Simulation summary

Q: What does DFT-PBEsol give for orthorhombic MgF2 in Imma (Imma symmetry before relaxation) (remark: doubtful: it includes the strain energy of another functional's geometry)?
A: The ΔE relative to the rutile structure is 126.2 meV atom⁻¹.

Task: estimate the DFT (LDA) result for cubic PdO2 in Fm-3m (remark: doubtful: it includes the strain energy of another functional's geometry).
Answer: ΔE relative to the rutile structure 242.7 meV atom⁻¹

Q: What does DFT (r2SCAN) give for fluorite IrO2 in Fm-3m (remark: doubtful)?
A: The ΔE relative to the rutile structure is 469.4 meV atom⁻¹.

Task: estimate the rSCAN result for orthorhombic TiO2 in Pnma.
Answer: ΔE relative to the rutile structure 70.07 meV atom⁻¹

Task: estimate the DFT-PBE result for cubic ZnF2 in Fm-3m.
Answer: ΔE relative to the rutile structure 140.6 meV atom⁻¹

Task: estimate the DFT-PBEsol result for alpha-PbO2-type SnO2.
Answer: ΔE relative to the rutile structure 14.21 meV atom⁻¹

Q: What does DFT-PBE give for beta-PtO2?
A: The ΔE relative to the rutile structure is -38.89 meV atom⁻¹.